| crystal | space group | system | experimental value | theory | result |
|---|---|---|---|---|---|
| B5Li3O9 | P2_12_12_1, #19 | - | - | DFT (r2SCAN) | theoretical density 2.37 g/cm3; formation energy ΔE_cp relative to the most competing phases 67 meV/atom; E_coh per atom 6.12 eV per atom |
| INbO2 | Pnma, #62 | - | - | DFT-PBE | theoretical density 4.82 g/cm3; formation energy ΔE_cp relative to the most competing phases -4 meV/atom; E_coh per atom 5.64 eV per atom |
| β-As2Te3 | - | - | As2Te3 (C2/m): cohesive energy = 2.64 eV per atom (heats of formation); As2Te3 (monoclinic, C2/m): density = 6 g/cm³ (single crystal, 293 K) | r²SCAN+rVV10 | theoretical density 6.24 g/cm3; formation energy ΔE_cp relative to the most competing phases 17 meV/atom; E_coh per atom 2.72 eV per atom |
| Ag2HgI2S | Cmc2_1, #36 | - | Ag2HgI2S (orthorhombic): density = 6.35 g/cm³ (X-ray density) | r²SCAN+rVV10 | theoretical density 6.34 g/cm3; formation energy ΔE_cp relative to the most competing phases 6 meV/atom; E_coh per atom 2.44 eV per atom |
| F4PbPd | I4/mcm, #140 | - | density = 6.92 g/cm³ (KBrF4 type, X-ray) | r²SCAN+rVV10 | theoretical density 7.02 g/cm3; formation energy ΔE_cp relative to the most competing phases 3 meV/atom; E_coh per atom 3.86 eV per atom |
| B6CrGdNi | Imm2, #44 | - | - | DFT (r2SCAN) | theoretical density 6.71 g/cm3; formation energy ΔE_cp relative to the most competing phases 52 meV/atom; E_coh per atom 5.95 eV per atom; Fermi-level density of states 0.22 per eV per atom |
| Be3Re2Si | P6_3/mmc, #194 | - | - | DFT (r2SCAN) | theoretical density 11.36 g/cm3; E_coh per atom 5.44 eV per atom; Fermi-level density of states 0.455 per eV per atom |
| Ag2CuS3Sb | Cc, #9 | - | - | r²SCAN+rVV10 | theoretical density 5.65 g/cm3; E_coh per atom 3.42 eV per atom |
| Cl6CrCs2Fe | C2/m, #12 | - | - | r²SCAN+U | theoretical density 3.41 g/cm3; formation energy ΔE_cp relative to the most competing phases 0 meV/atom |
| AgCsH2 | C2/c, #15 | - | - | DFT (r2SCAN) | theoretical density 4.50 g/cm3; formation energy ΔE_cp relative to the most competing phases 4 meV/atom; E_coh per atom 2.18 eV per atom |
| CrPTi | Pnma, #62 | non-spin-polarized | - | DFT (r2SCAN) | theoretical density 5.67 g/cm3; E_coh per atom 4.73 eV per atom; Fermi-level density of states 0.92 per eV per atom |
| FeH8Sr | P4_2/nmc, #137 | - | - | DFT-PBE | theoretical density 3.04 g/cm3; formation energy ΔE_cp relative to the most competing phases 28 meV/atom; E_coh per atom 2.67 eV per atom |
| MnCuP | Pnma | - | - | r²SCAN+rVV10 | theoretical density 6.24 g/cm3; formation energy ΔE_cp relative to the most competing phases 6 meV/atom; E_coh per atom 4.10 eV per atom; Fermi-level density of states 0.02 per eV per atom |
| HO6ScSi2 | P-1, #2 | - | - | r²SCAN+rVV10 | theoretical density 2.84 g/cm3; E_coh per atom 6.28 eV per atom |
| FeCoB2 | P21/m | - | - | DFT (r2SCAN) | theoretical density 7.26 g/cm3; Fermi-level density of states 0.37 per eV per atom |
| Cl9Cu3Mo2 | R32, #155 | - | - | r²SCAN+rVV10 | theoretical density 3.39 g/cm3; formation energy ΔE_cp relative to the most competing phases 113 meV/atom; E_coh per atom 3.47 eV per atom |
| RbLiCd3S4 | P3m1 | - | - | DFT (r2SCAN) | theoretical density 4.13 g/cm3; E_coh per atom 2.95 eV per atom |
| CaO2Rb2 | Ibam, #72 | - | - | r²SCAN+rVV10 | theoretical density 3.72 g/cm3; formation energy ΔE_cp relative to the most competing phases 75 meV/atom; E_coh per atom 3.83 eV per atom |
| BaCsS6Ta2 | Cm, #8 | - | - | DFT-PBEsol | theoretical density 5.69 g/cm3; Fermi-level density of states 0.07 per eV per atom |
| Br3GaLi | P2_1/m, #11 | - | - | r²SCAN+rVV10 | theoretical density 3.97 g/cm3; formation energy ΔE_cp relative to the most competing phases -19 meV/atom; E_coh per atom 3.05 eV per atom |
| Ba2Co2O5 | P2_1, #4 | - | - | r²SCAN+U | theoretical density 5.70 g/cm3 |
| FeO3V | R-3, #148 | - | - | r²SCAN+U | theoretical density 5.07 g/cm3; formation energy ΔE_cp relative to the most competing phases -1 meV/atom |
| CuF6Ni | R-3, #148 | - | - | r²SCAN+U | theoretical density 4.37 g/cm3 |
| NNi3Sn | Pm-3m, #221 | - | - | DFT (r2SCAN) | theoretical density 8.87 g/cm3; formation energy ΔE_cp relative to the most competing phases 103 meV/atom; E_coh per atom 4.41 eV per atom; Fermi-level density of states 0.73 per eV per atom |